DFT-LDA run on KAlMo₂O₈ (No. 164), under biaxial strain of -1.2% in the (0001) plane finished: theoretical minimum direct band gap = 3.821 eV
GW (G0W0@PBE) run on Ge₄OS₃ (No. 6), uniaxial strain ε = -2.4% along [010] finished: theoretical minimum direct band gap = 1.899 eV